Simulation summary

r²SCAN+U run on FeTi2O5F (I4_1md) finished: epitaxial strain on sapphire(0001) (best symmetry-preserving lattice match) = 1.3 %, minimum lattice-matching area on a sapphire(0001) substrate at 2% tolerance = 15 Å², misfit strain ε on Si(001) (optimal simple match with symmetry preserved) = 1.3 %, lattice-mismatch strain for the best simple fit to an α-Al2O3(0001) substrate = 1.3 %